First-principles data

Formula, Space group, Case, Functional, Remark, Result
hydrogenated amorphous silicon carbonitride (SiCN:H) with 39% H (modelled as Si36N22C28H54), -, "one H2O molecule, at one cell's bottleneck, in a ring of 13 Si, 10 C and 3 N atoms, centred 1.92 Å from the nearest atom of the undisturbed glass, closest contact H to H 1.95 Å", r2SCAN+rVV10, "the glass is a bond-switching model; for the intact gas, which may also react with the glass", hop length d over the migration barrier 5.2 Å; maximum net displacement of a glass atom in the jump over the barrier 0.7 Å; energy barrier for that single jump from its higher-energy side at coarser settings 0.54 eV; single-jump Ea from the more stable side (coarser settings) 0.66 eV
α-cristobalite SiO2(101) surface with 4.9 NH2/nm², -, "band of the antisymmetric N-H stretch of NH2 bonded to Si (4 modes per cell) at the reacting site after the step N-H* + HfCl4 → N-HfCl3* + HCl, cell area 1.6 nm²", HSE06-D3(BJ), not checked against measurements; one of several forms of this termination; the product may have lower forms, IR band intensity per simulation cell (electric field along the surface normal) 16 km/mol
alpha-Al2O3, R-3c, "N on O's site next to N on O's site, charge 0, atom: N with 1 N at 1.72 Å and 4 Al at 1.89 to 2.18 Å, part of the defect", r2SCAN ΔSCF, such values missed their lab check, "N 1s XPS chemical shift vs. N on the O site (q = -1) 3.00 eV; initial-state term of ΔEB(N 1s) (reference: N on the O site, defect charge -1) 3.48 eV; N 1s XPS shift due to final-state effects (referenced to nitrogen substituting for oxygen in the -1 charge state) -0.48 eV"
surface reaction Mo(N(CH3)2)4(ads) → Mo(CH3NCH2)(N(CH3)2)3(ads) + H(ads) on Mo(110) at a preadsorbed C coverage of 9.1 nm⁻², -, surface cell area 1.75 nm², rev-vdW-DF2, this method missed its lab check on clean surfaces' barriers; the layer has a lower arrangement that the search missed; the surface itself rearranges; counts from the reactant's rearranged layer; may include a further rebuilding of the surface, transition-state energy relative to the gas-phase reactant -3.85 eV
AlN in the amorphous state, -, "one H2 molecule, in the ring of 3 Al and 3 N forming one cell's limiting constriction, whose centre lies 1.74 Å from the nearest atom of the undistorted network, shortest contact 1.70 Å for H···N", rev-vdW-DF2 on r2SCAN+rVV10 geometries, "not checked against measurements; a learned potential made the glass; for the intact gas, which may also react with the glass", "percolation barrier for permeation through the glass, measured from the free gas 4.35 eV; diffusion energy barrier ΔE_diff (top of the easiest pathway through the glass, with the lowest-energy site as zero) 3.69 eV"
CH3NC(CH3)NCH* on Ru(10-15), -, -, optB88-vdW//rev-vdW-DF2, the same calculation in rev-vdW-DF2 missed its lab check, "E_form (ref. CH4(g), NH3(g), H2(g)) 2.96 eV"
the B20 CoSi(001) / 7 atomic planes of N-terminated rock-salt TiN(111) / B20 CoSi(001) junction, -, "listed from the bottom up, matched at 5:12:5 surface cells, strained by up to 2.4%, each crystal's close-packed rows turned from the last one's by 7° then 7°", LDA + Landauer transport, "the same calculation in r2SCAN missed its lab check on sharp joins of pure metals; an idealized interface; may not be converged; sensitive to the cell, as the crystal has few channels; its magnetic state is unsure", area-specific resistance 31.7 fΩ m²; mean electron reflectivity 70.6 %; Landauer–Büttiker conductance per unit area 0.02227 ×10¹⁵ S/m²
anatase-phase TiO2 with 1 Ti replaced by Ca and 2 O replaced by F in a cell of 8 formula units, -, "most stable ordering identified (P-42m), optimized at zero stress", DD-PBE0 on r2SCAN+rVV10 geometries, not checked against measurements, calculated Eg 3.81 eV
Al(N(CH3)3)(ads) on RhAl(110) terminated by a mixed Al/Rh layer, -, -, r2SCAN+rVV10//rev-vdW-DF2, the same calculation in rev-vdW-DF2 missed its lab check, "formation energy relative to Al(s), CH4(g), NH3(g) and H2(g) 0.66 eV"
"monoclinic (P21/c) ZrO2 with Y on 6.25% of the cation sites, compensating vacancies on 1.56% of the O sites and uncompensated vacancies on 1.56% of the O sites", -, "stress-free, one quasi-random Zr30Y2O62 cell", DFT (LDA), not checked against measurements, "shortest pseudocubic lattice parameter 5.119 Å; pseudocubic lattice parameter bpc, with apc ≤ bpc ≤ cpc 5.178 Å; length of the longest pseudocubic cell edge 5.264 Å"
"ZrO2 with the monoclinic P21/c structure, Ga acceptors on 6.25% of the cation sublattice, O-site vacancies (1.56%) providing charge compensation", -, "Zr30Ga2O63 SQS supercell, one configuration, matched to the polar phase's (001) plane at 0% biaxial strain, own lowest-energy orientation", r2SCAN+rVV10, -, average Born effective charge of Ga 3.51 e; average Born effective charge of Zr 5.26 e; average Born effective charge of O -2.62 e
gaseous InCl2(OEt), -, -, PBE0-D3(BJ), -, "shortest In-Cl bond length (center to ligand) 2.294 Å; maximum In-Cl distance between the central atom and its ligands 2.312 Å; r(In-O) between the central atom and the ligand 1.961 Å; intrinsic atomic orbital (IAO) charge of the central In atom 1.13 e; q_Bader(In), central atom 1.69 e"